With r2SCAN, we obtain for melt-quenched amorphous B0.68Y0.17Si0.15O1.575 (remark: a learned potential made the glass) a static dielectric constant of 6.32.

Calculations on melt-quenched amorphous C0.55B0.35Si0.1 (mass density 2.907 g cm⁻³) with r²SCAN with HSE06's shift (remark: a learned potential made the glass; this method failed a lab check: refractive index) yield a refractive index at 633 nm of 2.924.

With r²SCAN with HSE06's shift, we obtain for melt-quenched amorphous Ge17S50Te33 (remark: a learned potential made the glass) a refractive index at 1550 nm of 2.854.

With r²SCAN+D3, we obtain for amorphous Si20Ge12S68 (remark: a learned potential made the glass) a formation energy of -0.471 eV/atom.

Calculations on melt-quenched amorphous P5Se45Te50 with r²SCAN with HSE06's shift (remark: a learned potential made the glass) yield a refractive index at 1550 nm of 4.174.

Calculations on amorphous Si76Zr16B8 oxynitride with 60% N with r²SCAN with HSE06's shift (remark: a learned potential made the glass) yield a calculated Tauc gap of 3.65 eV and a refractive index at 633 nm of 1.954.

With r²SCAN+rVV10, we obtain for melt-quenched amorphous Al0.55B0.26Si0.19OxNy (N/(N+O) = 0.05) (remark: a learned potential made the glass) a density of 2.687 g/cm³, a Young's modulus of 97.4 GPa, a mean coordination of the cations of 4.03, a mean bond length of 1.692 Å and a formation energy of -2.85 eV/atom.

With r²SCAN with HSE06's shift, we obtain for melt-quenched amorphous Si0.57Al0.27Y0.16OxNy (N/(N+O) = 0.35) (remark: a learned potential made the glass) a calculated Tauc gap of 5.01 eV and a refractive index at 633 nm of 1.830.

Calculations on melt-quenched amorphous Ga25S28Se32Si15 with r²SCAN+rVV10 (remark: a learned potential made the glass) yield a density of 3.571 g/cm³, a Young's modulus of 30.6 GPa, a mean coordination of 2.97, a mean bond length of 2.329 Å and a formation energy of -0.554 eV/atom.

Calculations on amorphous H38N32Si16B14 at 2.545 g/cm³ with r²SCAN with HSE06's shift (remark: a learned potential made the glass; this method failed a lab check: refractive index) yield a refractive index at 633 nm of 2.099.

Calculations on amorphous Hf40Ta29Nb16Zr15 oxide with r²SCAN with HSE06's shift (remark: a learned potential made the glass) yield a calculated Tauc gap of 4.59 eV and a refractive index at 633 nm of 2.107.

With r²SCAN+rVV10, we obtain for melt-quenched amorphous Ge7Sb35Te58 (remark: a learned potential made the glass) a density of 5.774 g/cm³, a Young's modulus of 20.9 GPa, a mean coordination of 2.69, a mean bond length of 2.871 Å and a formation energy of 0.0118 eV/atom.